We ran DFT-PBEsol on Ta2Mo2CN3 [P3m1] (uniaxial strain ε = -0.5% along [0001]) and found that its DOS within ~0.2 eV of E_F is 0.311 states/eV per atom, its total energy per atom referenced to zero strain is 0.618 meV/atom and its σ (uniaxial, tension positive) is -3.647 GPa.
When ScBi2SeS3Cl [Cm] (-0.75% biaxial strain in the (001) plane) is calculated with DFT-HSE06, the b-axis length is 3.805 Å.
We ran MS-B86bl on WCoNi2Al4 [P4/mmm] and found that its DOS within ~0.2 eV of E_F is 0.400 states/eV per atom, its spin polarization P close to the Fermi level is -4.82 % and its maximum spin magnetic moment on a single atom is 1.221 Bohr magnetons.
We ran DFT-HSE06 on MnS [P4_2/mnm] (with the lattice vectors of CdS) and found that its computed bandgap is 2.15 eV.
We ran DFT-PBEsol on Ta2Cr3C2N3 [P3m1] (-0.75% equibiaxial strain in (0001)) and found that its DOS within ~0.2 eV of E_F is 0.232 states/eV per atom, its total energy per atom referenced to zero strain is 2.494 meV/atom and its mean biaxial stress (tension positive) is -5.684 GPa.
We ran vdW-DF-cx on Pt5RuZn4 [P4/mmm] (remark: doubtful: it includes the strain energy of another functional's geometry) and found that its E_f is -0.38 eV atom⁻¹.
We ran DFT-HSE06 on Ti2Mo5Co [Pmmm] (uniaxial strain ε = +2% along [100]) and found that its magnetic moment per atom is 0.16 μB per atom.
When MgScGa6 [P4/mmm] is calculated with SOGGA11, the DOS within ~0.2 eV of E_F is 0.502 states/eV per atom.
When Hf5MoIr4 [P4/mmm] is calculated with SevenNet-l3i5 (machine-learned potential), the wavenumber of the lowest-lying optical phonon at the Brillouin zone centre (negative if imaginary) is 19.67 cm-1.
We ran DFT-r2SCAN on InGeTe2 [R-3m] and found that its a-axis length is 4.301 Å, its c is 21.24 Å, its calculated density is 6.482 g cm⁻³ and its nearest-neighbor distance averaged over all atoms is 3.026 Å.
We ran DFT-HSE06 on BeSe2 [Pnnm] and found that its computed minimum direct band gap is 1.320 eV.
When ordered CuIn0.5Al0.5S1.5Te0.25Se0.25 [P1] (P = 1.5 GPa) is calculated with DFT-r2SCAN, the conduction-band effective mass is 0.18 m_0.